Simulation summary

According to SevenNet-0 (machine-learned potential), LiAg$_2$O$_6$ (P321) (remark: doubtful: it relaxed to a cell whose proportions differ from the given one's by over 8%) has a formation enthalpy of 0.26 eV per atom. At the PBEsol level, ordered Sb$_{0.5}$P$_{1.5}$Ga$_{0.5}$Al$_{0.5}$ (P3m1) shows a formation enthalpy of -0.11 eV per atom. According to SevenNet-0 (machine-learned potential), In3Al2Sb5 (Imm2) has a formation enthalpy of -0.14 eV per atom. According to PBEsol, Mo$_3$SiO$_4$ (Imm2) has a formation enthalpy of -1.07 eV per atom.